Calculated properties

PBEsol predicts that BiCuO4 (Cmmm) ((001) in-plane biaxial strain of +0.5%) has a lowest ω_opt(Γ) (< 0 if imaginary) of 114.7 cm^-1.
PBEsol predicts that Ag3Ga (Pm-3m) ((111) in-plane biaxial strain of -1.6%) has a lowest ω_opt(Γ) (< 0 if imaginary) of 89.12 cm^-1.
HSEsol predicts that Ti (P6/mmm) (-0.75% uniaxial strain along [0001]) has a lowest ω_opt(Γ) (< 0 if imaginary) of 130.8 cm^-1.
PBEsol predicts that rock-salt CrC ((110) in-plane biaxial strain of -0.8%) has a lowest ω_opt(Γ) (< 0 if imaginary) of 478.1 cm^-1.
PBEsol predicts that Mg2CdHgS3Se (Pm) has a lowest ω_opt(Γ) (< 0 if imaginary) of 27.13 cm^-1.
PBEsol predicts that BaScLiSSe2 (Cmcm) (+2% biaxial strain parallel to (100), zero out-of-plane strain) has a lowest ω_opt(Γ) (< 0 if imaginary) of 61.22 cm^-1, a one-third of the trace of the high-frequency dielectric tensor of 7.152 and a directionally averaged long-wavelength refractive index of 2.674.
r2SCAN gives In4GaP4Sb (Imm2) (under 4.5 GPa pressure) a lowest ω_opt(Γ) (< 0 if imaginary) of 29.98 cm^-1.
PBEsol gives Ba3PtAu2As3 (R32) a lowest ω_opt(Γ) (< 0 if imaginary) of 60.30 cm^-1.
PBEsol predicts that ZnHgTe2 (P3m1) ((11-20) in-plane biaxial strain of +3%) has a lowest ω_opt(Γ) (< 0 if imaginary) of 20.92 cm^-1.
r2SCAN gives MgCd3SeTe3 (Pmm2) a lowest ω_opt(Γ) (< 0 if imaginary) of 32.55 cm^-1, a one-third of the trace of the high-frequency dielectric tensor of 6.601 and a directionally averaged long-wavelength refractive index of 2.569.
PBEsol gives Cd4ZnSTe4 (R3m) ((11-20) in-plane biaxial strain of -1%) a lowest ω_opt(Γ) (< 0 if imaginary) of 20.94 cm^-1.
r2SCAN predicts that SrLi2SiTe4 (I-42m) (+2.4% biaxial strain parallel to (001), zero out-of-plane strain) has a lowest ω_opt(Γ) (< 0 if imaginary) of 52.65 cm^-1.